AgAs2Li5 (P-6m2); r2SCAN+rVV10; net magnetic moment μ 0.0 μB/atom
Ir3Si (I4/mcm); r2SCAN; formation energy from the elements -0.4 eV/atom [expt.: formation enthalpy -36.7 kcal/mol (298 K)]